Crystal	Space group	Functional	States at the Fermi level [per eV per atom]
Sn2RuCa	Cmcm	r²SCAN	0.51
fluorite-type TbH2	-	r²SCAN	0.22
La4As3Se	I4/mmm	r2SCAN+rVV10	0.25
Al3AgY3Ge2	P-62m	r²SCAN	0.39
Fe7Ge4	Cmcm	r²SCAN	0.54
BaRuZnP	P4/nmm	r²SCAN	0.45
ZnPt4Ba2Ge3	P-4m2	r²SCAN	0.56
Pd8Sc2Te	P4/mmm	r²SCAN	0.27
Ga2PtLi	Fm-3m	r²SCAN	0.21
IrCo	Pmma	r²SCAN	0.94
GaCu4Pd	P-3m1	r²SCAN	0.32
ZnPt3Y2	P6_3/mmc	r²SCAN	0.47
Ag6GdO8Cl	Fm-3m	r²SCAN	0.60
Au3KSi2	C2/m	r²SCAN	0.11
La2Rh5Sb2	P4/mmm	r²SCAN	0.43
Al4Pd2RhLa	R-3m	r²SCAN	0.42